DFT results

| Crystal | Space group | Case | Functional | Remark | Result |
|---|---|---|---|---|---|
| hafnon (HfSiO4) | - | complex of the hafnium vacancy and fluorine on the oxygen site (V_Hf–F_O) | PBE0 | the host may rearrange around F_O–v_Hf(+1) | (−1/+1) transition level above the valence band 1.80 eV |
| ordered MoSe1.5S0.5 | No. 156 | sulfur vacancy (V_S) | r2SCAN+rVV10 with HSE06 band edges | - | ZPL position for hole capture by a center of charge -1 0.87 eV; Franck–Condon relaxation energy on hole trapping by the -1 charge state 0.07 eV; peak emission energy Eem for hole capture at charge -1 (if radiative) 0.80 eV; spectral width of the emission at T = 300 K (h⁺ capture, initial q = -1) 0.14 eV |
| SrLaAgTe3 | No. 63 | (010) slab, top layer Sr, then 2 Te | r2SCAN+rVV10 | - | energy of occupied surface states above the valence band maximum 0.15 eV; isotropic surface stress f (tensile positive) -0.5 N/m |
| columbite-type SnO2 | - | (023) slab, top layer Sn0.25O0.5 (out of SnO2), then Sn0.75O1.5 (out of SnO2) and SnO2 | r²SCAN | - | surface energy 1.9 J/m2 |
| ScGaO3 | No. 15 | (001) slab, top layer 3 O, then Ga, from the bulk band edges | r²SCAN | - | ionization potential (IP) 6.9 eV |
| YTiRuSi2 | No. 119 | (101) slab, top layer Y, then Ru | r²SCAN | - | vacuum work function 2.8 eV |
| Ir4Si5 | No. 11 | (001) slab, top layer a half-occupied layer of Si, then Si and 2 Ir | r²SCAN | - | vacuum work function 4.8 eV |
| In6W0.25Te0.75O12 | No. 148 | random-alloy phase | HSE | - | calculated band gap including spin-orbit coupling 3.04 eV; calculated bandgap bowing coefficient b 0.22 eV |